Calculated properties

compound & functional & remark & result \\
\hline
Ru monomer at a triangular-microfacet B step of Ru(0001) with every third edge atom replaced by In & transition-state theory on RPBE with PBEsol's prefactor & the same calculation in r2SCAN+rVV10 missed its lab check on barriers; the adatom is metastable, as it's lower once it enters or rearranges the surface; functionals disagree on its spin; the added element's arrangement is assumed & rate per path of hopping on the terrace (25 °C) 0.29 s⁻¹; rate per path of hopping on the terrace (100 °C) 120 s⁻¹; rate per path of hopping on the terrace (250 °C) 120000 s⁻¹; rate per path of hopping on the terrace (400 °C) 5.6e+06 s⁻¹ \\
single Cu adatom at an Ge-substituted B-type step of Cu(111), with every second edge atom replaced by Ge & transition-state theory on RPBE with r²SCAN+rVV10's prefactor & the same calculation in r2SCAN+rVV10 missed its lab check on barriers; the added element's arrangement is assumed & rate per path of hopping on the terrace (25 °C) 4e+10 s⁻¹; rate per path of hopping on the terrace (100 °C) 9e+10 s⁻¹ \\
a single Rh adatom at a close-packed step of Mo(110) & transition-state theory on r²SCAN+rVV10 & this method missed its lab check on barriers; the slab's magnetism may be an artefact & rate per path of hopping on the terrace (25 °C) 0.82 s⁻¹; rate per path of hopping on the terrace (100 °C) 250 s⁻¹; rate per path of hopping on the terrace (250 °C) 170000 s⁻¹; rate per path of hopping on the terrace (400 °C) 6.1e+06 s⁻¹ \\
a single Al adatom at a B step (with a triangular microfacet) of Al(111) & transition-state theory on RPBE with r²SCAN+rVV10's prefactor & the same calculation in r2SCAN+rVV10 missed its lab check on barriers; only a scale, as the barrier is under 3 kT & rate per path of hopping on the terrace (25 °C) 1.9e+11 s⁻¹; rate per path of hopping on the terrace (100 °C) 3.4e+11 s⁻¹; rate per path of hopping on the terrace (250 °C) 6.7e+11 s⁻¹; rate per path of hopping on the terrace (400 °C) 9.7e+11 s⁻¹ \\
isolated Rh adatom at a close-packed step of the Rh(100) surface & transition-state theory on RPBE with PBEsol's prefactor & the same calculation in r2SCAN+rVV10 missed its lab check on barriers & rate per path of hopping on the terrace (25 °C) 0.00098 s⁻¹; rate per path of hopping on the terrace (100 °C) 1.2 s⁻¹; rate per path of hopping on the terrace (250 °C) 4300 s⁻¹; rate per path of hopping on the terrace (400 °C) 390000 s⁻¹ \\
lone Au adatom at a B-type step edge on the Au(111) surface & transition-state theory on r²SCAN+rVV10 & this method missed its lab check on barriers; only a scale, as the barrier is under 3 kT & rate per path of hopping on the terrace (250 °C) 1.5e+11 s⁻¹; rate per path of hopping on the terrace (400 °C) 2.4e+11 s⁻¹ \\
one adsorbed Ni atom at an A-type step (square, {100}-like step face) on Ni(111) & transition-state theory on RPBE & the same calculation in r2SCAN+rVV10 missed its lab check on barriers & rate per path of hopping on the terrace (25 °C) 5.5e+10 s⁻¹ \\
isolated Cu adatom at a close-packed step edge of Ag(100) & transition-state theory on PBEsol with r²SCAN+rVV10's prefactor & the same calculation in r2SCAN+rVV10 missed its lab check on barriers & rate per path of hopping on the terrace (25 °C) 5.6 s⁻¹; rate per path of hopping on the terrace (100 °C) 1300 s⁻¹; rate per path of hopping on the terrace (250 °C) 670000 s⁻¹; rate per path of hopping on the terrace (400 °C) 2.1e+07 s⁻¹ \\
single Ir adatom at an Al-substituted B-type step of Ir(111), with every second edge atom replaced by Al & transition-state theory on PBEsol with r²SCAN+rVV10's prefactor & the same calculation in r2SCAN+rVV10 missed its lab check on barriers; the adatom is metastable, as it's lower once it enters or rearranges the surface; the added element's arrangement is assumed & rate per path of hopping on the terrace (25 °C) 5.4e+06 s⁻¹; rate per path of hopping on the terrace (100 °C) 7.2e+07 s⁻¹; rate per path of hopping on the terrace (250 °C) 1.4e+09 s⁻¹; rate per path of hopping on the terrace (400 °C) 7.2e+09 s⁻¹ \\
isolated Ta adatom at a close-packed step edge of W(110) & transition-state theory on r²SCAN+rVV10 & this method missed its lab check on barriers; the slab's magnetism may be an artefact & rate per path of hopping on the terrace (25 °C) 0.19 s⁻¹; rate per path of hopping on the terrace (100 °C) 73 s⁻¹; rate per path of hopping on the terrace (250 °C) 65000 s⁻¹; rate per path of hopping on the terrace (400 °C) 2.8e+06 s⁻¹ \\